Computed values

| Crystal | Space group | Case | Theory | Remark | Result |
|---|---|---|---|---|---|
| tetragonal Cu3SiTe4 | No. 121 | - | DFT (LDA) | - | density of states within about 0.4 eV of the Fermi level 0.439 states/eV per atom |
| Hf4SeS | P-6m2 | - | DFT (LDA) | - | density of states within about 0.4 eV of the Fermi level 0.485 states/eV per atom |
| Au5In | P4/mmm | Ga substituting for In, 1 in 4 | DFT-PBEsol | - | density of states within about 0.4 eV of the Fermi level 0.335 states/eV per atom |
| L12 MnPt3 | Pm-3m | Li substituting for Pt, 1 in 24 | DFT-PBEsol | - | density of states within about 0.4 eV of the Fermi level 0.862 states/eV per atom; spin polarisation near the Fermi level 40.82 %; net spin moment of the cell 32.76 μB; largest spin moment on one atom 3.741 μB |
| monoclinic La2SiGe | No. 11 | - | HSE03 | - | density of states within about 0.4 eV of the Fermi level 0.666 states/eV per atom; energy of mixing from LaGe and LaSi in the Cmcm structure 7.551 meV/atom |
| trigonal Ba3Cu4P4 | No. 164 | B_P (3-fold site), 1 in every 12 substituted | DFT (r2SCAN) | - | density of states within about 0.4 eV of the Fermi level 0.493 states/eV per atom |
| rhombohedral Sc4Ir2In | No. 166 | neutral V_Sc (10-fold site), 49 atoms/cell | hybrid DFT (HSE06) | - | density of states within about 0.4 eV of the Fermi level 0.464 states/eV per atom |
| rhombohedral PtAgF6 | No. 148 | neutral H_i, 32 atoms/cell | r2SCAN+SOC | - | density of states within about 0.4 eV of the Fermi level 0.582 states/eV per atom |
| L12 NbRu3 | - | Re_Nb, 1 in every 8 substituted | hybrid DFT (HSE06) | - | density of states within about 0.4 eV of the Fermi level 0.800 states/eV per atom |
| hR24-tungsten triboride | - | - | DFT-PBEsol | - | density of states within about 0.4 eV of the Fermi level 0.096 states/eV per atom |
| tetragonal Sr2GaAl7 | No. 115 | - | HSE03 | - | density of states within about 0.4 eV of the Fermi level 0.223 states/eV per atom |
| orthorhombic UWB4 | No. 65 | - | HSE03 | - | density of states within about 0.4 eV of the Fermi level 0.289 states/eV per atom; spin polarisation near the Fermi level -5.30 % |
| In3AlAsSb3 | P3m1 | Si substituting for As, 1 in 4 | hybrid DFT (HSE06) | - | density of states within about 0.4 eV of the Fermi level 0.142 states/eV per atom |
| monoclinic Pt2S2SeTe | No. 8 | - | hybrid DFT (HSE06) | doubtful: the average over energy may be far from the value at the Fermi level itself, and can even change the other way | density of states within about 0.4 eV of the Fermi level 0.085 states/eV per atom |
| tetragonal Ta4Nb3V | No. 123 | neutral Vac_Nb (14-fold site), 32 atoms/cell | DFT (r2SCAN) | - | density of states within about 0.4 eV of the Fermi level 1.336 states/eV per atom |
| monoclinic ZrNi2Al5 | No. 12 | - | DFT (r2SCAN) | - | density of states within about 0.4 eV of the Fermi level 0.287 states/eV per atom |
| tetragonal Zr4NbAu3 | No. 123 | Cd_Au (8-fold site), 1 in every 12 substituted | hybrid DFT (HSE06) | - | density of states within about 0.4 eV of the Fermi level 0.898 states/eV per atom |
| cubic perovskite BaNbO3 | - | Sb_Nb, 1 in every 8 substituted | hybrid DFT (HSE06) | doubtful: the k-mesh, or the interpolation on it, may be too coarse | density of states within about 0.4 eV of the Fermi level 0.250 states/eV per atom |
| monoclinic Ni5Cu3In4 | No. 10 | neutral V_Cu (next to 4 In and 8 Ni), 24 atoms/cell | DFT (r2SCAN) | - | density of states within about 0.4 eV of the Fermi level 0.516 states/eV per atom |
| hexagonal LuPtAs | No. 194 | - | DFT (r2SCAN) | - | density of states within about 0.4 eV of the Fermi level 0.231 states/eV per atom |
| Zr2PtAu3 | P4mm | Hf substituting for Zr (next to 6 Au and 4 Pt), 1 in 8 | optB88-vdW | - | density of states within about 0.4 eV of the Fermi level 0.425 states/eV per atom |
| BaSr15 | P4/mmm | neutral Sr vacancy (site 1 of 7), 32-atom cell | optB88-vdW | - | density of states within about 0.4 eV of the Fermi level 1.431 states/eV per atom |
| tetragonal La2BiO2 | No. 139 | - | hybrid DFT (HSE06) | - | density of states within about 0.4 eV of the Fermi level 0.134 states/eV per atom |
| rhombohedral AlSnS2 | No. 166 | neutral C_i, 28 atoms/cell | optB86b-vdW | - | density of states within about 0.4 eV of the Fermi level 0.135 states/eV per atom |
| 2H-niobium disulphide | - | F_S, 1 in every 16 substituted | rVV10 | - | density of states within about 0.4 eV of the Fermi level 0.657 states/eV per atom |
| Ra2CuPoO6 | Fm-3m | - | r2SCAN+SOC | - | density of states within about 0.4 eV of the Fermi level 0.290 states/eV per atom |
| rhombohedral Au2SnSb2 | No. 166 | - | SOGGA11 | - | density of states within about 0.4 eV of the Fermi level 0.479 states/eV per atom |
| hexagonal MgCo6P4 | No. 187 | Te_P (9-fold site), 1 in every 12 substituted | DFT (r2SCAN) | - | density of states within about 0.4 eV of the Fermi level 0.587 states/eV per atom |
| cubic VIrAl2 | No. 225 | Pt_Ir, 1 in every 8 substituted | DFT (r2SCAN) | - | density of states within about 0.4 eV of the Fermi level 0.383 states/eV per atom; spin polarisation near the Fermi level 45.67 %; net spin moment of the cell 22.92 μB; largest spin moment on one atom 2.394 μB |
| monoclinic SnHfNb2S8 | No. 10 | neutral V_S (next to 1 Hf and 2 Nb), 24 atoms/cell | r2SCAN+D3(BJ) | - | density of states within about 0.4 eV of the Fermi level 0.337 states/eV per atom |
| Pt3Ge2 | Cmcm | - | hybrid DFT (HSE06) | - | density of states within about 0.4 eV of the Fermi level 0.316 states/eV per atom |
| orthorhombic MgSc2SnSi | No. 26 | - | WC | - | density of states within about 0.4 eV of the Fermi level 0.464 states/eV per atom; energy of mixing from MgSc2Sn2 and MgSc2Si2 in the P4/mbm structure 31.60 meV/atom |